DFT results

According to GGA-PBE, Li5Cu2Al (P-4m2) (no spin) has an enthalpy of formation of -0.10 eV/atom. According to r2SCAN meta-GGA, MnFeO3 (No. 12) has an enthalpy of formation of -1.85 eV/atom. At the GGA-PBE level, Cs3TlSn4 (No. 160) shows an enthalpy of formation of -0.20 eV/atom. At the r2SCAN meta-GGA level, Na2NbSbO6 (No. 146) shows an enthalpy of formation of -2.22 eV/atom. According to r2SCAN meta-GGA, BaRh3PbBi (P-6m2) has an enthalpy of formation of -0.33 eV/atom. At the r2SCAN+U level, magnesium fluoride (No. 148) shows an enthalpy of formation of -3.72 eV/atom. When MgF2 (P42/mnm) is measured, the formation enthalpy is -3.813 eV/atom (298 K). According to r2SCAN meta-GGA, Li2CdSi (P2/m) has an enthalpy of formation of -0.19 eV/atom. According to r2SCAN meta-GGA, gallium tantalate (No. 88) has an enthalpy of formation of -2.66 eV/atom.